DFT results

At the ωB97M-V//r²SCAN+rVV10 with a CCSD(T) cluster correction level, the reaction O-SiMe3* + NH2 → O-SiMe2(CH2)* + NH3 (hydrogen abstraction by a radical; following O-H* + SiMe3(NMe2) → O-SiMe3* + HNMe2; the grafted Si is bonded to one O of the surface) on α-cristobalite SiO2(101) surface with a single-silanol density of 4.9 nm⁻² (in-plane supercell area 1.63 nm²) (remark: not checked against measurements) shows an adsorption energy before reaction (negative if bound) of -0.42 eV, a ΔE_rxn from the separated reactants to the separated products of -0.32 eV, a reaction energy from separated reactants to adsorbed products, before desorption of -0.46 eV and a ΔE_des of the gaseous product of 0.14 eV. At the RPBE//r²SCAN+rVV10 level, the etch step HCl(g) → Cl (on 2 Ru) + H (on 2 Ru) (HCl breaking its H-Cl bond) on bare (110) facet of RuAl (1.00 nm² slab cell) (remark: not checked against measurements; its electronic state is in doubt; r2SCAN+rVV10's magnetism here may be an artefact) shows an adsorption energy before reaction (negative if bound) of 0.01 eV. According to HSE06-D3(BJ)//r²SCAN+rVV10 with a ωB97M-V cluster correction, the etch step (*Si)SiH2(OH) + HCl(g) → *SiH + SiH2Cl(OH)(g) (HCl breaking the last Si-Si back bond) on Si(111), with one H on each top Si atom (1.15 nm² cell) (remark: not checked against measurements) has a reactant adsorption energy (negative if bound) of -0.30 eV, a ΔE (separated reactants → separated products) of -0.79 eV, a reaction energy from separated reactants to adsorbed products of -1.07 eV and an E_des of the gaseous product of 0.29 eV. At the r²SCAN+rVV10 level, the reaction SiH2Cl2(g) → SiHCl2* + H* (dissociative adsorption) at the two atoms of one dimer (bare Ge and bare Ge) on Si (001) (clean, 2x1, top 3 layers Ge) (in-plane supercell area 2.36 nm²) (remark: not checked against measurements) shows an adsorption energy before reaction (negative if bound) of -0.43 eV and a reaction energy from separated reactants to product of -1.67 eV. According to rev-vdW-DF2//r²SCAN+rVV10, the reaction NH3(g) → NH2* + H* (dissociative adsorption; NH2 goes to the Al adatom and H to the N rest atom) at an adatom and the nearest rest atom (bare Al and bare N) on clean Al-adatom AlN(000-1)-(2×2) surface (in-plane supercell area 1.00 nm²) (remark: not checked against measurements) has an adsorption energy before reaction (negative if bound) of -1.71 eV and a reaction energy from separated reactants to product of -2.95 eV. At the r²SCAN+rVV10 level, the reaction SiHCl3(g) → SiHCl2* + Cl* (dissociative adsorption; SiHCl2 goes to the C atom and Cl to the Si atom) at an atom of a step's edge and the lower terrace's nearest (bare Si and bare C) on H-precovered 4H-SiC(000-1) surface with bilayer steps, bare only where the reaction needs open sites (in-plane supercell area 2.62 nm²) (remark: not checked against measurements) shows an adsorption energy before reaction (negative if bound) of -0.41 eV and a reaction energy from separated reactants to product of -1.97 eV. At the HSE06-D3(BJ)//r²SCAN+rVV10 level, the reaction SiMe3(NMe2) → SiMe3* + NMe2* (dissociative adsorption) on uncovered monoclinic ZrO2(-111) (in-plane supercell area 1.33 nm²) (remark: not checked against measurements) shows an adsorption energy before reaction (negative if bound) of -1.48 eV, a reaction energy from separated reactants to product of -1.11 eV and a best-site reaction energy, separated reactants to product (best of the sites found) of -2.01 eV. At the HSE06-D3(BJ)//r²SCAN+rVV10 level, the etch step (*N)SiF3 + HCl(g) → *NH + SiClF3(g) (HCl breaking the last Si-N back bond; once the site has reacted with 2 HF) on a-Si3N4 with 4.3 NH2/nm² and 4.3 NH/nm² (scission of the 1.67 Å bond at the Si with starting bonds Si-F 1.58, 1.58, 1.58 Å and Si-N 1.67 Å, in-plane cell area 1.16 nm²) (remark: not checked against measurements; one patch of a glass that a learned potential made; one site of one small amorphous model; the surface is metastable, as it has a lower form) shows a reactant adsorption energy (negative if bound) of -0.28 eV.